{"formula": "Sc₃Y₂", "sg": "I4/mmm, #139", "xc": "r²SCAN", "zz component of the Y electric-field-gradient tensor in its principal axis system [×10²¹ V/m²]": -2.08, "Y quadrupolar asymmetry parameter η_Q": 0.00}
{"formula": "AlGaLa", "sg": "P6̄m2, #187", "xc": "r²SCAN", "La 5d PDOS at E_F (states/eV/La atom)": 0.94, "La 4f PDOS at E_F (states/eV/La atom)": 0.058, "Ga 4s PDOS at E_F (states/eV/Ga atom)": 0.008, "Ga 4p PDOS at E_F (states/eV/Ga atom)": 0.22, "Al 3p PDOS at E_F (states/eV/Al atom)": 0.23}
{"formula": "Ti5Nb2Mo4", "sg": "P-1", "xc": "r²SCAN", "E_f [eV/atom]": 0.0}
{"formula": "Au₈MgSn₂", "sg": "Immm, #71", "case": "119Sn Mössbauer spectroscopy", "xc": "r²SCAN", "δ(Sn) relative to CaSnO₃ or SnO₂ [mm/s]": 2.43, "quadrupolar splitting for Sn [mm/s]": 0.28, "zz component of the Sn electric-field-gradient tensor in its principal axis system [×10²¹ V/m²]": -3.30, "Sn quadrupolar asymmetry parameter η_Q": 0.49}
{"formula": "Ca₂GaIr₄Si₃", "sg": "P4̄m2, #115", "xc": "r²SCAN", "Ga quadrupolar coupling magnitude [MHz]": 7.78, "frequency of the uppermost Ga NQR line [MHz]": 3.89}
{"formula": "Ga₂Ir₃W", "sg": "P4/mmm, #123", "xc": "r²SCAN", "reflectance (λ = 450 nm) [%]": 49, "reflectance (λ = 550 nm) [%]": 56, "reflectance (λ = 633 nm) [%]": 61, "reflectance (λ = 650 nm) [%]": 61}
{"formula": "NaTl2PuF6", "sg": "C2/m", "xc": "r²SCAN", "magnitude of the spin contribution to the plutonium magnetic moment in the presence of SOC [Bohr magnetons]": 4.18, "spin contribution to the total magnetic moment with SOC [μB per formula unit]": 4.86}
{"formula": "Ag₃Ca₃In₈", "sg": "Immm, #71", "xc": "r²SCAN", "unscreened Drude plasma frequency ħω_p [eV]": 4.12, "lowest of the three principal unscreened plasma energies [eV]": 3.55, "lowest plasmon energy [eV]": 10.81, "−ε_1/ε_2 at 633 nm": 0.20, "fraction of incident sunlight absorbed by an opaque specimen [%]": 35, "visible transmittance T_vis at a film thickness of 10 nm [%]": 17}